First-principles data

r2SCAN predicts that an O atom (bonded to 2 In and 2 Zn; 2.90 Å from the defect) at an O vacancy with one H 2.5 Å away (charge -1; as H on metal; the missing O was bonded to 2 In, 1 Ga and 1 Zn; the metals nearest to the vacant site are In at 1.8 Å, In at 1.9 Å, In at 2.7 Å, In at 3.3 Å and Ga at 3.6 Å) in amorphous 5:1:3 indium-gallium-zinc oxide (remark: not checked against measurements; a learned potential made the glass; it may ionize in a larger cell; metals trap two of the electrons, and in HSE06 such forms are almost never as stable as charge +1; without the cell's charged background, about 0.2 eV higher per unit of positive charge; with the core hole its sign may differ) has an initial-state O 1s binding energy relative to the average for oxygen in the defect-free film of -0.29 eV and an initial-state contribution to the O 1s binding energy shift, referenced to the same atom with no defect present of -0.11 eV. r2SCAN gives an O atom (bonded to 1 In, 1 Ga and 1 Zn; 2.42 Å from the defect) at interstitial H (charge +1; as a hydroxyl; nearest metals Ga at 2.3 Å, In at 2.8 Å, Ga at 3.0 Å, Zn at 3.1 Å and Ga at 3.2 Å) in amorphous 1:4:1 indium-gallium-zinc oxide (remark: not checked against measurements; a learned potential made the glass; includes a lasting rearrangement of the glass; without the cell's charged background, about 0.2 eV higher per unit of positive charge; with the core hole its sign may differ) an initial-state O 1s binding energy relative to the average for oxygen in the defect-free film of -0.64 eV and an initial-state contribution to the O 1s binding energy shift, referenced to the same atom with no defect present of 0.14 eV. r2SCAN predicts that an O atom (bonded to 3 Ga; 3.61 Å from the defect) at an O vacancy with two H 3.9 and 4.1 Å away (charge 0; as two H on metals; the missing O was bonded to 3 Ga; the metals nearest to the vacant site are Ga at 2.1 Å, Ga at 2.1 Å, Ga at 2.8 Å, Ga at 2.9 Å and Ga at 2.9 Å) in a-In-Ga-O (cation ratio In:Ga = 1:5) (remark: not checked against measurements; a learned potential made the glass; includes a lasting rearrangement of the glass; with the core hole its sign may differ) has an initial-state O 1s binding energy relative to the average for oxygen in the defect-free film of 0.32 eV and an initial-state contribution to the O 1s binding energy shift, referenced to the same atom with no defect present of -0.20 eV. r2SCAN gives an O atom (bonded to 4 Zn; 3.32 Å from the defect) at an O vacancy (charge +2; the missing O was bonded to 1 Ga and 2 Zn; nearest metals Ga at 2.4 Å, Zn at 2.7 Å, Zn at 2.7 Å, Zn at 2.7 Å and Zn at 2.8 Å) in a-Ga-Zn-O (cation ratio Ga:Zn = 1:5) (remark: not checked against measurements; a learned potential made the glass; without the cell's charged background, about 0.2 eV higher per unit of positive charge; with the core hole its sign may differ) an initial-state O 1s binding energy relative to the average for oxygen in the defect-free film of -0.23 eV and an initial-state contribution to the O 1s binding energy shift, referenced to the same atom with no defect present of -0.16 eV.